Computed values

According to Stillinger-Weber (force field), Hg₂Zn₄S₃Se₃ in P3m1 has a softest optical mode frequency at q = 0 (negative if unstable) of 32.27 1/cm.
According to PET-OMat-S (machine-learned potential), AgZnBi in C2/m has a softest optical mode frequency at q = 0 (negative if unstable) of 38.12 1/cm.
At the EAM (force field) level, Co₃Ag₂Cu₂ in I4mm (remark: without LO-TO splitting) shows an ω_max(Γ) of 268 1/cm.
According to MACE-MPA-0 (machine-learned potential), Y3PtCd2 in P-3m1 has a formation energy from the elements of -0.62 eV atom⁻¹.
According to DFT (PBEsol), CaLiAs in P6̄m2 (remark: without LO-TO splitting) has an ω_max(Γ) of 454 1/cm.
At the PBEsol+D3(BJ) level, β-trigermanium tetranitride (+3.6% shear deformation between [11̄00] and [112̄0]) shows a calculated band gap of 2.30 eV.
According to r2SCAN+SOC, VCoGe₂ in P4/nmm (under biaxial strain of -0.5% in the (001) plane) has a near-Fermi-level density of states (DOS, window half-width ≈ 0.2 eV) of 0.694 states/eV per atom.
At the r2SCAN meta-GGA level, NbMo₂Pt₂Ga₆ in Cm shows a ρ_calc of 10.67 g cm⁻³, an average nearest-neighbor distance of 2.596 Å, an a-axis length of 9.813 Å, a b-axis length of 2.994 Å, a c of 11.98 Å and an angle β between the conventional lattice vectors a and c of 104.8 degrees.
According to r2SCAN meta-GGA, NaLiZnO₂ in P3m1 (uniaxial strain ε = -1.2% along [0001]) has an electron band mass of 0.32 m_0.
According to r2SCAN meta-GGA, Mn2Ti3AlS8 in R-3m has a magnetic moment per atom of 0.50 μB per atom.
According to DFT (PBEsol), Zn₃InAlTe₆ in R3 has a formation energy from the elements of -0.36 eV atom⁻¹.
At the PET-MAD-S 1.6 (machine-learned potential) level, Co₄Ru₅ in I4/mmm (uniaxial strain ε = +2% along [110]) shows a mean atomic volume of 12.1 Å3/atom.